Calculated properties

wurtzite GaN, complex formed by Ca substituting for Ga and F substituting for N, charge +1, atom: N with 3 Ga at 1.89 to 1.90 Å and 1 Ca at 2.21 Å, 2.2 Å from the defect by PBEsol ΔSCF on r²SCAN geometries (remark: such values missed their lab check) → N 1s core-level shift (CLS) referenced to the ideal bulk crystal -0.56 eV